Calculated properties

r2SCAN run on Mg₆Rh₂Ag (space group P4₂/mnm) finished: field gradient Vzz (Rh) = -0.52 ×10²¹ V/m², field gradient's asymmetry (Rh) = 0.59, field gradient Vzz (Ag) = 5.82 ×10²¹ V/m², field gradient's asymmetry (Ag) = 0.17
r2SCAN run on KTl₂SbF₆ (space group P2₁/c) finished: field gradient Vzz (Sb) = -2.22 ×10²¹ V/m², field gradient's asymmetry (Sb) = 0.43, quadrupole coupling size (Sb) = 29.1 MHz, highest NQR line (Sb) = 8.45 MHz
r2SCAN run on dinickel silicide (Ni₂Si) (space group P4/nmm) finished: field gradient Vzz (Si) = -2.34 ×10²¹ V/m², field gradient's asymmetry (Si) = 0.00
r2SCAN run on Ta4In (space group C2/m) finished: field gradient Vzz (In) = 10.4 ×10²¹ V/m², field gradient's asymmetry (In) = 0.40, quadrupole coupling size (In) = 194 MHz, highest NQR line (In) = 31.9 MHz
r²SCAN+rVV10 run on RbReO₂F₄ (space group P4̄2₁m) finished: field gradient Vzz (Rb) = -1.54 ×10²¹ V/m², field gradient's asymmetry (Rb) = 0.47, quadrupole coupling size (Rb) = 4.98 MHz, highest NQR line (Rb) = 2.58 MHz, field gradient Vzz (Re) = 24.3 ×10²¹ V/m², field gradient's asymmetry (Re) = 0.87
r2SCAN run on Ti2Te2S (space group P21/m) finished: field gradient Vzz (S) = 1.38 ×10²¹ V/m², field gradient's asymmetry (S) = 0.15, quadrupole coupling size (S) = 2.32 MHz, highest NQR line (S) = 1.16 MHz
r²SCAN+U run on EuMn₂O₃ (space group P3̄m1) finished: field gradient Vzz (Eu) = -16.3 ×10²¹ V/m², field gradient's asymmetry (Eu) = 0.00, quadrupole coupling size (Eu) = 355 MHz, highest NQR line (Eu) = 107 MHz, field gradient Vzz (Mn) = 1.59 ×10²¹ V/m², field gradient's asymmetry (Mn) = 0.00
r²SCAN+rVV10 run on LaY2Te3 (space group P-3m1) finished: field gradient Vzz (La) = -0.64 ×10²¹ V/m², field gradient's asymmetry (La) = 0.00, quadrupole coupling size (La) = 3.19 MHz, highest NQR line (La) = 0.683 MHz, field gradient Vzz (Y) = -0.01 ×10²¹ V/m²
r²SCAN+rVV10 run on C₁₆H₁₆CdO₁₀S (space group C2) finished: field gradient Vzz (Cd) = 8.60 ×10²¹ V/m², field gradient's asymmetry (Cd) = 0.13, field gradient Vzz (S) = -0.75 ×10²¹ V/m², field gradient's asymmetry (S) = 0.86, quadrupole coupling size (S) = 1.25 MHz, highest NQR line (S) = 0.700 MHz
r²SCAN+U run on K2Cu(SO4)2·6H2O (space group P21/c) finished: field gradient Vzz (K) = 0.73 ×10²¹ V/m², field gradient's asymmetry (K) = 0.86, quadrupole coupling size (K) = 1.07 MHz, highest NQR line (K) = 0.598 MHz, field gradient Vzz (Cu) = -20.7 ×10²¹ V/m², field gradient's asymmetry (Cu) = 0.93
r2SCAN run on Sc₃RhO₆ (space group R3̄) finished: field gradient Vzz (Sc) = -2.93 ×10²¹ V/m², field gradient's asymmetry (Sc) = 0.77, quadrupole coupling size (Sc) = 15.6 MHz, highest NQR line (Sc) = 3.13 MHz
r²SCAN+rVV10 run on C₁₆H₁₂N₄O₄Zn (space group C2/c) finished: field gradient Vzz (Zn) = 1.57 ×10²¹ V/m², field gradient's asymmetry (Zn) = 0.76, quadrupole coupling size (Zn) = 4.64 MHz, highest NQR line (Zn) = 1.28 MHz
r2SCAN run on Dy₃Rh₄Ge₁₃ (space group Pm3̄n) finished: field gradient Vzz (Rh) = 2.44 ×10²¹ V/m², field gradient's asymmetry (Rh) = 0.00
r²SCAN+rVV10 run on Rb₂Sc₂US₆ (space group C2/m) finished: field gradient Vzz (Rb) = -6.65 ×10²¹ V/m², field gradient's asymmetry (Rb) = 0.03, quadrupole coupling size (Rb) = 21.5 MHz, highest NQR line (Rb) = 10.7 MHz, field gradient Vzz (Sc) = 0.53 ×10²¹ V/m², field gradient's asymmetry (Sc) = 0.19
r2SCAN run on Ho₅YN₆ (space group C2/m) finished: field gradient Vzz (Y) = 0.057 ×10²¹ V/m², field gradient's asymmetry (Y) = 0.50
r2SCAN run on FePd₅Al₂ (space group Pbam) finished: field gradient Vzz (Fe) = 2.53 ×10²¹ V/m², field gradient's asymmetry (Fe) = 0.86, field gradient Vzz (Al) = 0.67 ×10²¹ V/m², field gradient's asymmetry (Al) = 0.20, quadrupole coupling size (Al) = 2.39 MHz, highest NQR line (Al) = 0.712 MHz
r²SCAN+rVV10 run on FrKNaBi (space group P-3m1) finished: field gradient Vzz (Fr) = -0.93 ×10²¹ V/m², field gradient's asymmetry (Fr) = 0.00, field gradient Vzz (K) = -0.57 ×10²¹ V/m², field gradient's asymmetry (K) = 0.00, quadrupole coupling size (K) = 0.836 MHz, highest NQR line (K) = 0.418 MHz
r²SCAN+U run on AcMoO4 (space group I41/a) finished: field gradient Vzz (Ac) = -6.86 ×10²¹ V/m², field gradient's asymmetry (Ac) = 0.01, field gradient Vzz (Mo) = -3.46 ×10²¹ V/m², field gradient's asymmetry (Mo) = 0.02, quadrupole coupling size (Mo) = 1.84 MHz, highest NQR line (Mo) = 0.552 MHz
r2SCAN run on CoPd6Zn (space group P4/mmm) finished: field gradient Vzz (Co) = -3.54 ×10²¹ V/m², field gradient's asymmetry (Co) = 0.00, quadrupole coupling size (Co) = 36.0 MHz, highest NQR line (Co) = 7.71 MHz, field gradient Vzz (Zn) = 0.35 ×10²¹ V/m², field gradient's asymmetry (Zn) = 0.00
r²SCAN+U run on K4MgNp3O12 (space group Im-3m) finished: field gradient Vzz (K) = -0.25 ×10²¹ V/m², field gradient's asymmetry (K) = 0.00, quadrupole coupling size (K) = 0.368 MHz, highest NQR line (K) = 0.184 MHz, field gradient Vzz (Mg) = 0.00 ×10²¹ V/m²
r2SCAN run on MgAu₃Zn₃ (space group R3̄) finished: field gradient Vzz (Mg) = 0.74 ×10²¹ V/m², field gradient's asymmetry (Mg) = 0.00, quadrupole coupling size (Mg) = 3.54 MHz, highest NQR line (Mg) = 1.06 MHz, field gradient Vzz (Zn) = 5.36 ×10²¹ V/m², field gradient's asymmetry (Zn) = 0.35
r2SCAN run on Ni₂Pd₄Zn (space group C2/m) finished: field gradient Vzz (Ni) = -5.31 ×10²¹ V/m², field gradient's asymmetry (Ni) = 0.64, quadrupole coupling size (Ni) = 20.8 MHz, highest NQR line (Ni) = 11.1 MHz, field gradient Vzz (Zn) = 1.47 ×10²¹ V/m², field gradient's asymmetry (Zn) = 0.59
r²SCAN+U run on FeCr₂TiO₆ (space group P1) finished: field gradient Vzz (Fe) = 18.9 ×10²¹ V/m², field gradient's asymmetry (Fe) = 0.04, field gradient Vzz (Ti) = 3.11 ×10²¹ V/m², field gradient's asymmetry (Ti) = 0.31, quadrupole coupling size (Ti) = 18.5 MHz, highest NQR line (Ti) = 3.94 MHz
r²SCAN+U run on Sr₃CoTi₂O₉ (space group P3̄m1) finished: field gradient Vzz (Co) = 13.6 ×10²¹ V/m², field gradient's asymmetry (Co) = 0.06, quadrupole coupling size (Co) = 138 MHz, highest NQR line (Co) = 29.5 MHz, field gradient Vzz (Ti) = -0.122 ×10²¹ V/m², field gradient's asymmetry (Ti) = 0.18
r²SCAN+rVV10 run on CsAg₂InBr₆ (space group R3) finished: field gradient Vzz (Cs) = 6.82 ×10²¹ V/m², field gradient's asymmetry (Cs) = 0.00, quadrupole coupling size (Cs) = 0.566 MHz, highest NQR line (Cs) = 0.121 MHz, field gradient Vzz (In) = -0.99 ×10²¹ V/m², field gradient's asymmetry (In) = 0.00
r2SCAN run on Ba4LuPt3O12 (space group C2/m) finished: field gradient Vzz (Lu) = -2.95 ×10²¹ V/m², field gradient's asymmetry (Lu) = 0.20, quadrupole coupling size (Lu) = 249 MHz, highest NQR line (Lu) = 53.2 MHz
r2SCAN run on Na₃Y₃TcO₈ (space group R3̄m) finished: field gradient Vzz (Na) = -0.63 ×10²¹ V/m², field gradient's asymmetry (Na) = 0.32, quadrupole coupling size (Na) = 1.58 MHz, highest NQR line (Na) = 0.802 MHz, field gradient Vzz (Y) = 11.4 ×10²¹ V/m², field gradient's asymmetry (Y) = 0.10
r²SCAN+U run on BaTb₂NiO₅ (space group Immm) finished: field gradient Vzz (Ba) = -10.8 ×10²¹ V/m², field gradient's asymmetry (Ba) = 0.80, quadrupole coupling size (Ba) = 61.5 MHz, highest NQR line (Ba) = 33.9 MHz, field gradient Vzz (Ni) = -13.1 ×10²¹ V/m², field gradient's asymmetry (Ni) = 0.04
r²SCAN+U run on MnSnF₆ (space group Fm3̄m) finished: field gradient Vzz (Mn) = 0.038 ×10²¹ V/m², field gradient's asymmetry (Mn) = 0.00, quadrupole coupling size (Mn) = 0.301 MHz, highest NQR line (Mn) = 0.090 MHz, field gradient Vzz (Sn) = 0.019 ×10²¹ V/m², field gradient's asymmetry (Sn) = 0.00
r2SCAN run on Hf₃Bi (space group Cmcm) finished: field gradient Vzz (Bi) = -25.1 ×10²¹ V/m², field gradient's asymmetry (Bi) = 0.96, quadrupole coupling size (Bi) = 256 MHz, highest NQR line (Bi) = 39.3 MHz
r²SCAN+rVV10 run on Cd₂GeCl₆ (space group P3̄1m) finished: field gradient Vzz (Cd) = 1.75 ×10²¹ V/m², field gradient's asymmetry (Cd) = 0.00, field gradient Vzz (Ge) = 1.48 ×10²¹ V/m², field gradient's asymmetry (Ge) = 0.00, quadrupole coupling size (Ge) = 7.03 MHz, highest NQR line (Ge) = 1.17 MHz
r²SCAN+rVV10 run on C24H24N2O8 (space group P-1) finished: field gradient Vzz (N) = 2.62 ×10²¹ V/m², field gradient's asymmetry (N) = 0.35, quadrupole coupling size (N) = 1.30 MHz, highest NQR line (N) = 1.09 MHz